DFT results

With r2SCAN, we obtain for C on O's site next to interstitial H in monoclinic HfO2 (space group P21/c) (charge -1, on the O site with 4 Hf at 2.14 to 2.25 Å, atom: Hf with 6 O at 2.05 to 2.33 Å, 1 C at 2.17 Å and 1 H at 2.17 Å, 2.2 Å from the defect) a net Bader charge on Hf in the ground state of 2.54 e and a defect-induced change in the Bader charge on hafnium of -0.11 e.

With r2SCAN on r2SCAN+rVV10 geometries, we obtain for a Hf atom (in C6H19HfInN3O2; bonded to O and 3 N) of the adsorbed product of the step In-O-H* + Hf(NMe2)4 → In-O-Hf(NMe2)3* + HNMe2 (earlier: InMe3 binds at O-H and loses Me as CH4, then H2O replaces the grafted group's Me with OH, releasing CH4 (twice)) on α-cristobalite SiO2(101) with 4.9 single silanols per nm² (coverage 0.61 per nm²) (remark: the product may have lower forms) a Hf Bader charge (ground state) of 2.34 e, a Bader charge on Hf in the core-hole state, including the charge of the hole of 2.36 e and a Bader electrons gained by the adsorbate upon core-hole creation (overestimates the charge transfer) of 0.11.

With r2SCAN on r2SCAN+rVV10 geometries, we obtain for a Hf atom (in Cl2Hf; bonded to 2 Cl, and to 4 O of the surface) of the adsorbed product of the step O-H* + O-HfCl3* → (O)2HfCl2* + HCl (earlier: HfCl4 binds at O-H and loses Cl as HCl) on hydroxyl-terminated α-Al2O3(0001) at a bridging OH coverage of 15.3 nm⁻² (0.73 nm⁻² coverage) (remark: the product may have lower forms) a Hf Bader charge (ground state) of 2.52 e, a Bader charge on Hf in the core-hole state, including the charge of the hole of 2.61 e and a Bader electrons gained by the adsorbate upon core-hole creation (overestimates the charge transfer) of 0.56.

With r2SCAN, we obtain for a Hf atom (bonded to 5 O at 1.90 to 2.18 Å; 3.7 Å into the amorphous HfO2 from the electrode's outer plane) in a stack of amorphous HfO2 between TiN(001) electrodes (remark: one small model of the interface; the stack has a lower, rebuilt form) a Hf Bader charge (ground state) of 2.66 e.

Calculations on HfN (space group Fm-3m, cubic) with r2SCAN yield a Bader charge of Hf (on the site beside 6 N) of 1.98 e and a Bader charge of N (on the site beside 6 Hf) of -1.98 e.

Calculations on a Hf atom (bonded to 4 I, and to N of the surface) of intact adsorbed HfI4 on β-Si3N4(0001) with 6.0 NH2 and 6.0 NH per nm² (coverage 0.67 per nm²) with r2SCAN on r2SCAN+rVV10 geometries (remark: less sure, as electrons probably drifted into a level that the hole pulls down) yield a Bader charge on Hf in the core-hole state, including the charge of the hole of 1.85 e and a Bader electrons gained by the adsorbate upon core-hole creation (overestimates the charge transfer) of 0.26.

With r2SCAN, we obtain for Hf on Ta's site in amorphous Ru50Ta50 (mean over sites) (remark: a learned potential made the glass) an electrons lost by Hf according to Bader charge analysis of 1.44 e, a Bader region volume of the Hf atom of 13.2 Å3, a magnetic moment of Hf of 0.0 μ_B and a shortest Hf–X distance (X = any atom) of 2.68 Å.

Calculations on single Hf atom on freestanding monolayer h-BN with one N vacancy (adsorbed state for incidence from below) with r2SCAN+rVV10 yield an electrons lost by Hf according to Bader charge analysis of 0.91 e, a μ_Hf (Hirshfeld) of 0.64 μ_B, a total spin magnetic moment of 1 μ_B and a nearest-neighbour Hf–B distance of 2.26 Å.